{"formula": "tetragonal Ti4MnAu3", "sg": "P4/mmm", "xc": "DFT-HSE06", "computed band gap [eV]": 0.00}
{"formula": "tetragonal SrPbCr2O8", "sg": "I-4m2", "case": "same cell size and shape as SrCaCr2O8", "xc": "LAK", "computed band gap [eV]": 2.27}
{"formula": "Sr2La2NiW2O12", "sg": "R-3m", "xc": "PBEsol+DMFT", "computed band gap [eV]": 2.81}
{"formula": "trigonal ordered BiSeI0.5Cl0.5", "sg": "P3m1", "xc": "rev-vdW-DF2", "computed band gap [eV]": 0.81}